[GGA-PBEsol] wurtzite ZnO with Mg on 50% of the cation sites, (0001) film at 0% biaxial strain, one quasi-random Zn24Mg24O48 cell, uniform polarization reversal through the layered hexagonal structure (remark: not checked against measurements): ferroelectric switching energy barrier = 170.8 meV per formula unit, energy offset of the reversed-polarization state from the starting state, without dopant migration = 0.0 meV per formula unit
[HSE06 on r²SCAN+rVV10 geometries] Y-doped polar orthorhombic ZrO2 (Pca2₁) with Y on 6.25% of cation sites and charge-compensating vacancies on 1.56% of O sites, (111) epitaxial film, biaxial strain of -1%, alloy modelled by one Zr30Y2O63 SQS, spatially uniform switching where the spacer layers turn polar and the polar layers turn into spacers (remark: not checked against measurements): ferroelectric switching energy barrier = 32.6 meV per formula unit
[HSE06 on r²SCAN+rVV10 geometries] polar Pca2₁ phase of ZrO2 with 12.5 cat.% Y and 6.25 cat.% Mo, σ = 0, Zr26Y4Mo2O64 SQS (one configuration), homogeneous P reversal through P4_2/nmc (remark: not checked against measurements; the path passes a structure below both polar states; probably an upper bound): ferroelectric switching energy barrier = 9.2 meV per formula unit
[LDA] polar Pca2₁ phase of ZrO2 with 12.5 cat.% In and 12.5 cat.% Ta, stress-free, one Zr24In4Ta4O64 SQS, most favourable unconstrained ferroelectric reversal path identified in a cell of 32 f.u. (remark: not checked against measurements): ferroelectric switching energy barrier = 34.5 meV per formula unit
[r²SCAN+rVV10] polar Pca2₁ phase of HfO2 with 12.5 cat.% In and 12.5 cat.% Ta, σ = 0, Hf24In4Ta4O64 SQS (one configuration), homogeneous P reversal through Pbcm, O anions traversing the metal planes (remark: not checked against measurements): ferroelectric switching energy barrier = 155.5 meV per formula unit, energy offset of the reversed-polarization state from the starting state, without dopant migration = 1.8 meV per formula unit, spontaneous polarization P_s (half the switched charge along c) = 68.6 μC/cm2
[r²SCAN+rVV10] Gd-doped polar orthorhombic Hf0.5Zr0.5O2 (Pca2₁) with Gd on 6.25% of cation sites and charge-compensating vacancies on 1.56% of O sites, (001) film with ε_xx = ε_yy = -2% in the film plane, one Hf15Zr15Gd2O63 SQS supercell, all polar units switched together via the tetragonal phase (remark: not checked against measurements): ferroelectric switching energy barrier = 47.7 meV per formula unit, energy offset of the reversed-polarization state from the starting state, without dopant migration = 24.6 meV per formula unit, spontaneous polarization P_s (half the switched charge along c) = 54.0 μC/cm2
[r²SCAN] B-doped wurtzite GaN with B on 8.33% of cation sites, stress-free, one Ga44B4N48 SQS, most favourable unconstrained ferroelectric reversal path identified in a cell of 48 f.u. (remark: not checked against measurements): ferroelectric switching energy barrier = 109.4 meV per formula unit
[LDA] Sr-doped polar orthorhombic ZrO2 (Pca2₁) with Sr on 3.12% of cation sites and charge-compensating vacancies on 1.56% of O sites, (001) epitaxial film, biaxial strain of -2%, alloy modelled by one Zr31SrO63 SQS, spatially uniform switching where the spacer layers turn polar and the polar layers turn into spacers (remark: not checked against measurements): ferroelectric switching energy barrier = 44.5 meV per formula unit, energy offset of the reversed-polarization state from the starting state, without dopant migration = 27.7 meV per formula unit, spontaneous polarization P_s (half the switched charge along c) = 56.1 μC/cm2
[r²SCAN+rVV10] polar orthorhombic Hf0.5Zr0.5O2 (space group Pca2₁), (111) epitaxial film, -1% biaxial strain, alloy modeled by one Hf16Zr16O64 SQS, polarization reversal of 32 formula units along the lowest path found without constraints (remark: not checked against measurements): ferroelectric switching energy barrier = 39.2 meV per formula unit
[r²SCAN+rVV10] polar orthorhombic (Pca21) HfO2 with Sc on 3.12% of the cation sites and Nb on 3.12% of the cation sites, stress-free, one quasi-random Hf30ScNbO64 cell, uniform polarization reversal with the polar and spacer layers swapping roles (remark: not checked against measurements; another path to the same state is lower): ferroelectric switching energy barrier = 86.4 meV per formula unit
[GGA-PBEsol] Al-doped polar orthorhombic ZrO2 (Pca2₁) with Al on 6.25% of cation sites and charge-compensating vacancies on 1.56% of O sites, (001) epitaxial film, biaxial strain of 0%, alloy modelled by one Zr30Al2O63 SQS, spatially uniform switching where the spacer layers turn polar and the polar layers turn into spacers (remark: not checked against measurements): ferroelectric switching energy barrier = 24.1 meV per formula unit, energy offset of the reversed-polarization state from the starting state, without dopant migration = 20.1 meV per formula unit, spontaneous polarization P_s (half the switched charge along c) = 41.2 μC/cm2
[r²SCAN] Lu-doped wurtzite AlN with Lu on 16.7% of cation sites, biaxially strained (-3%) (0001) film, single Al40Lu8N48 SQS, coherent polarization reversal through the layered hexagonal phase (remark: not checked against measurements): ferroelectric switching energy barrier = 612.8 meV per formula unit, energy offset of the reversed-polarization state from the starting state, without dopant migration = 4.5 meV per formula unit, spontaneous polarization P_s (half the switched charge along c) = 137.4 μC/cm2
[r²SCAN] Sc-doped wurtzite GaN with Sc on 50% of cation sites, confined to alternate (0001) planes, lowest unconstrained ferroelectric switching pathway identified for 48 f.u., Ga24Sc24N48 supercell, zero external stress (remark: not checked against measurements): ferroelectric switching energy barrier = 66.0 meV per formula unit
[HSE06 on r²SCAN+rVV10 geometries] Ce-doped polar orthorhombic HfO2 (Pca2₁) with Ce on 6.25% of cation sites, (001) epitaxial film, biaxial strain of -2%, alloy modelled by one Hf30Ce2O64 SQS, spatially uniform switching by oxygen transit through the metal planes, via Pbcm (remark: not checked against measurements): ferroelectric switching energy barrier = 160.4 meV per formula unit
[LDA] Ti-doped polar orthorhombic ZrO2 (Pca2₁) with Ti on 6.25% of cation sites, (111) epitaxial film, biaxial strain of -2%, alloy modelled by one Zr30Ti2O64 SQS, spatially uniform switching by oxygen transit through the metal planes, via Pbcm (remark: not checked against measurements): ferroelectric switching energy barrier = 99.0 meV per formula unit, energy offset of the reversed-polarization state from the starting state, without dopant migration = -3.2 meV per formula unit, spontaneous polarization P_s (half the switched charge along c) = 64.3 μC/cm2
[HSE06 on r²SCAN+rVV10 geometries] wurtzite AlN co-doped with Zn (8.33% of cation sites) and V (4.17% of cation sites), stress-free, one Al42Zn4V2N48 SQS, most favourable unconstrained ferroelectric reversal path identified in a cell of 48 f.u. (remark: not checked against measurements): ferroelectric switching energy barrier = 84.3 meV per formula unit
[HSE06 on r²SCAN+rVV10 geometries] polar orthorhombic (space group No. 29) HfO2 co-substituted with Al (6.25% of cation sites) and Sc (6.25% of cation sites) plus compensating O-site vacancies (3.12% of O sites), σ = 0, Hf28Al2Sc2O62 SQS (one configuration), homogeneous P reversal through Pbcm, O anions traversing the metal planes (remark: not checked against measurements): ferroelectric switching energy barrier = 203.3 meV per formula unit
[GGA-PBEsol] polar orthorhombic (Pca21) ZrO2 with Ti on 6.25% of the cation sites, stress-free, one quasi-random Zr30Ti2O64 cell, uniform polarization reversal with oxygen crossing the cation planes, through Pbcm (remark: not checked against measurements): ferroelectric switching energy barrier = 121.5 meV per formula unit, energy offset of the reversed-polarization state from the starting state, without dopant migration = 0.1 meV per formula unit, spontaneous polarization P_s (half the switched charge along c) = 67.7 μC/cm2
[GGA-PBEsol] Mg-doped wurtzite ZnO with Mg on 33.3% of cation sites, (0001) epitaxial film, +3% biaxial strain, alloy modeled by one Zn32Mg16O48 SQS, polarization reversal of 48 formula units along the lowest path found without constraints (remark: not checked against measurements): ferroelectric switching energy barrier = 42.4 meV per formula unit
[r²SCAN+rVV10] Sr-doped polar orthorhombic HfO2 (Pca2₁) with Sr on 6.25% of cation sites and charge-compensating vacancies on 3.12% of O sites, σ = 0, Hf30Sr2O62 SQS (one configuration), homogeneous P reversal through P4_2/nmc (remark: not checked against measurements; the tetragonal structure is distorted): ferroelectric switching energy barrier = 72.5 meV per formula unit, energy offset of the reversed-polarization state from the starting state, without dopant migration = 71.2 meV per formula unit, spontaneous polarization P_s (half the switched charge along c) = 41.0 μC/cm2
[HSE06 on r²SCAN+rVV10 geometries] polar orthorhombic (Pca21) HfO2 with La on 6.25% of the cation sites and Mo on 3.12% of the cation sites, stress-free, one quasi-random Hf29La2MoO64 cell, lowest unconstrained path found for polarization reversal in 32 formula units (remark: not checked against measurements): ferroelectric switching energy barrier = 25.1 meV per formula unit
[r²SCAN] Y-doped wurtzite GaN with Y on 33.3% of cation sites, biaxially strained (+1%) (0001) film, single Ga32Y16N48 SQS, coherent polarization reversal through the layered hexagonal phase (remark: not checked against measurements): ferroelectric switching energy barrier = 288.0 meV per formula unit, energy offset of the reversed-polarization state from the starting state, without dopant migration = 0.1 meV per formula unit
[LDA] wurtzite AlN with In on 33.3% of the cation sites, (0001) film at 0% biaxial strain, one quasi-random Al32In16N48 cell, uniform polarization reversal through the layered hexagonal structure (remark: not checked against measurements): ferroelectric switching energy barrier = 513.2 meV per formula unit, energy offset of the reversed-polarization state from the starting state, without dopant migration = -0.2 meV per formula unit, spontaneous polarization P_s (half the switched charge along c) = 127.8 μC/cm2
[r²SCAN+rVV10] Ga-doped wurtzite Al0.75Sc0.25N with Ga on 16.7% of cation sites, (0001) epitaxial film, -3% biaxial strain, alloy modeled by one Al28Sc12Ga8N48 SQS, polarization reversal of 48 formula units along the lowest path found without constraints (remark: not checked against measurements): ferroelectric switching energy barrier = 94.5 meV per formula unit
[GGA-PBEsol] vacancy-compensated 12.5 cation% Al-doped HfO2 in the polar Pca21 structure (3.12% of O sites vacant, layer-by-layer dopant filling of adjoining cation planes stacked along a), homogeneous switching, Pca2_1 → Pbcm → Pca2_1 with O crossing the cation planes, stress-free Hf28Al4O62 cell (remark: not checked against measurements): ferroelectric switching energy barrier = 183.5 meV per formula unit, energy offset of the reversed-polarization state from the starting state, without dopant migration = 43.2 meV per formula unit, spontaneous polarization P_s (half the switched charge along c) = 82.1 μC/cm2
[GGA-PBEsol] polar orthorhombic (Pca21) ZrO2 with Gd on 3.12% of the cation sites, Sc on 3.12% of the cation sites and compensating vacancies on 1.56% of the O sites, stress-free, one quasi-random Zr30GdScO63 cell, lowest unconstrained path found for polarization reversal in 32 formula units (remark: not checked against measurements): ferroelectric switching energy barrier = 27.1 meV per formula unit
[r²SCAN] Mg-doped polar orthorhombic ZrO2 (Pca2₁) with Mg on 6.25% of cation sites and charge-compensating vacancies on 3.12% of O sites, σ = 0, Zr30Mg2O62 SQS (one configuration), homogeneous P reversal through P4_2/nmc (remark: not checked against measurements): ferroelectric switching energy barrier = 12.9 meV per formula unit, energy offset of the reversed-polarization state from the starting state, without dopant migration = 0.5 meV per formula unit, spontaneous polarization P_s (half the switched charge along c) = 42.7 μC/cm2
[GGA-PBEsol] polar orthorhombic (Pca21) HfO2 with Sc on 12.5% of the cation sites and F on 6.25% of the anion sites, σ = 0, Hf28Sc4O60F4 SQS (one configuration), homogeneous P reversal through P4_2/nmc (remark: not checked against measurements; the tetragonal structure is distorted): ferroelectric switching energy barrier = 80.1 meV per formula unit, energy offset of the reversed-polarization state from the starting state, without dopant migration = 3.9 meV per formula unit, spontaneous polarization P_s (half the switched charge along c) = 49.7 μC/cm2
[GGA-PBEsol] polar orthorhombic (Pca21) Hf0.5Zr0.5O2 with La on 3.12% of the cation sites, Y on 3.12% of the cation sites and compensating vacancies on 1.56% of the O sites, stress-free, one quasi-random Hf15Zr15LaYO63 cell, lowest unconstrained path found for polarization reversal in 32 formula units (remark: not checked against measurements): ferroelectric switching energy barrier = 36.4 meV per formula unit
[GGA-PBEsol] wurtzite AlN with Sc on 25% of the cation sites, (0001) film at +2% biaxial strain, one quasi-random Al36Sc12N48 cell, uniform polarization reversal through the layered hexagonal structure (remark: not checked against measurements): ferroelectric switching energy barrier = 118.8 meV per formula unit, energy offset of the reversed-polarization state from the starting state, without dopant migration = 3.2 meV per formula unit
[GGA-PBEsol] polar orthorhombic (space group No. 29) ZrO2 co-substituted with La (6.25% of cation sites) and Ge (3.12% of cation sites) plus compensating O-site vacancies (1.56% of O sites), zero stress, single Zr29La2GeO63 SQS cell, homogeneous polarization switching with polar and spacer layers interchanged (remark: not checked against measurements; includes an atom's hop to another site): ferroelectric switching energy barrier = 24.2 meV per formula unit, energy offset of the reversed-polarization state from the starting state, without dopant migration = 18.4 meV per formula unit, spontaneous polarization P_s (half the switched charge along c) = 42.0 μC/cm2
[HSE06 on r²SCAN+rVV10 geometries] orthorhombic Pca2_1 HfO2 doped with Sn on 3.12% of the cation sites, with uncompensated vacancies on 1.56% of the O sites, stress-free, one Hf31SnO63 SQS, most favourable unconstrained ferroelectric reversal path identified in a cell of 32 f.u. (remark: not checked against measurements; the path passes a structure below both polar states; the saddle is unconfirmed; a path that begins at a vacancy wasn't tried): ferroelectric switching energy barrier = 69.7 meV per formula unit